r²SCAN gives YScPt4Ga2 in P-6m2 a V/N of 17.9 Å³/atom. r²SCAN gives MgAg5Zn2 in I4/mmm a V/N of 16.6 Å³/atom. r²SCAN gives Sc3Ni2Al7 in R-3m an average interband contribution to Im(ε) in the 800–2500 nm range of 25. r2SCAN+rVV10 predicts that Bi2SnSe4 in Cmcm has a bulk modulus of 43 GPa. r2SCAN shifted to the HSE06 gap predicts that K3LiNp2O6 in C2/m has a refractive index along c* at a wavelength of 589 nm of 1.79, a n (λ = 589 nm, E at 23° to b) of 1.92 and a refractive index for 589 nm light polarised at an angle of 23° to the a-axis of 1.94. r²SCAN gives Y2Ir2Ge in C2/c a per-atom electron population of the occupied Ge(4p) states of 2.9 and a band center ε_4p − E_F of occupied Ge states of -3.75 eV. r2SCAN+U gives SrHgNiF6 in P-31c an average electron effective mass of 0.72 m0. r2SCAN+rVV10 gives Cs3Ce2PuTe6 in C2/m a J_s of 0.16 T. r²SCAN gives TiVSe3 in R-3 a bulk modulus of 73 GPa. r2SCAN+U predicts that Hg2VF8 in C2/m has an energy offset ΔE to the next same-spin valence band of 0.95 eV. r²SCAN predicts that CoP in Cmc21 has a reflectivity (450 nm) of 47 %, a reflectivity (550 nm) of 50 %, a reflectivity (633 nm) of 52 % and a reflectivity (650 nm) of 52 %. HSE predicts that K2CaNiF6 in Fm-3m has a largest unsigned sphere-projected magnetic moment among nickel sites of 1.76 μ_B. r²SCAN predicts that Mn3Zn5 in Cmmm has a bulk modulus of 91 GPa. r²SCAN predicts that Mg5GaSn in P4/mmm has a bulk modulus of 47 GPa. r²SCAN gives ordered MgGa0.5Al4.5 in P4/mmm a V/N of 16.9 Å³/atom. r²SCAN gives Y3ScGa2 in Ibam a slope of ln(magnetic moment) vs. ln(volume) of 0.12 and a bulk modulus of 59.7 GPa. r²SCAN predicts that Cs2CeZnO4 in I-4 has an electric field gradient V_zz at Ce of 12.5 ×10²¹ V/m², a Ce-site field-gradient asymmetry parameter of 0.00, an electric field gradient V_zz at Zn of 2.73 ×10²¹ V/m², a Zn-site field-gradient asymmetry parameter of 0.00, a magnitude of the Zn quadrupole coupling constant of 8.05 MHz and a highest Zn NQR frequency of 2.42 MHz. r2SCAN+rVV10 gives Li2PbThTe4 in P2/m an electric field gradient V_zz at Pb of 6.25 ×10²¹ V/m², a Pb-site field-gradient asymmetry parameter of 0.11, an electric field gradient V_zz at Th of -10.9 ×10²¹ V/m², a Th-site field-gradient asymmetry parameter of 0.40, a magnitude of the Th quadrupole coupling constant of 819 MHz and a highest Th NQR frequency of 239 MHz. r2SCAN+rVV10 predicts that MgTc2O8 in P-3m1 has an electron DOS mass m_de of 11 m0, an effective density of states in the conduction band at 300 K of 8.7e+20 cm⁻³, an energy separation to the next conduction band of 0.00 eV, an effective mass (holes) of 5.5 m0, a hole DOS mass m_dh of 18 m0 and a N_v at 300 K of 1.9e+21 cm⁻³. r²SCAN gives Sr2ScNbO6 in P2_1/c a C11 of 277 GPa, a C12 of 109 GPa, a C13 of 112 GPa, a C22 of 277 GPa, a C23 of 90.6 GPa and a C33 of 284 GPa. r²SCAN gives Zr2RhZn2In6 in P4/mmm an avg. Bader charge (Zr) of 1.21 e, an avg. Bader charge (Rh) of -0.95 e, an avg. Bader charge (Zn) of -0.43 e and an avg. Bader charge (In) of -0.10 e. r2SCAN+U shifted to the HSE06 gap predicts that MnB2S4O16 in P21/c has a direct absorption onset at α = 1 μm⁻¹ of 6.82 eV, a calculated excess of the optical onset over the energy gap of 0.01 eV, a direct absorption onset at α = 10 μm⁻¹ of 8.64 eV, an absorption coefficient at 589 nm from direct transitions of 0.00 per μm and an ideal solar conversion efficiency of a 0.5 micron thick PV cell without phonon-assisted absorption of 0.0 %. r²SCAN gives ScPtCuSn in F-43m an imaginary part of the interband dielectric function at 0.5 eV of 1.4, an imaginary part of the interband dielectric function at 0.75 eV of 1.1, an imaginary part of the interband dielectric function at 1 eV of 19, an imaginary part of the interband dielectric function at 1.25 eV of 27, an imaginary part of the interband dielectric function at 1.5 eV of 48 and an imaginary part of the interband dielectric function at 2 eV of 20. r2SCAN+U predicts that FeSbO4 in Cmmm has an average electron effective mass of 0.56 m0. HSE predicts that Pt4InP in P4/mmm has a calculated fundamental gap including spin–orbit effects of 0.00 eV. r²SCAN predicts that Tl2TiO3 in Pnma has a VB1–VB2 splitting of 0.00 eV. r2SCAN+rVV10 gives C18H12CuKN2O2 in P-1 an electron DOS mass m_de of 6.2 m0, an effective density of states in the conduction band at 300 K of 3.9e+20 cm⁻³, an energy separation to the next conduction band of 0.22 eV, an effective mass (holes) of 37 m0, a hole DOS mass m_dh of 12 m0 and a N_v at 300 K of 1.1e+21 cm⁻³. r2SCAN+U predicts that Mn2AlO6 in P-31m has a DOS(E_F) of 0.67 per eV per atom. r²SCAN predicts that MgZrWO6 in P4_2nm has a V/N of 11.6 Å³/atom. r2SCAN+rVV10 predicts that C13H11Br2NO3S2 in P-1 has an energy above the convex hull of 264 meV atom⁻¹, an E_coh of 4.82 eV per atom and a mass density of 1.99 g/cm³. r2SCAN+U predicts that Li3Mg2UO6 in C2/m has a closest Li–O contact distance of 2.06 Å, a closest Mg–O contact distance of 2.10 Å and a closest U–O contact distance of 2.11 Å. r²SCAN predicts that CaPdAuSi2 in I-4m2 has a DOS(E_F) of 0.39 per eV per atom.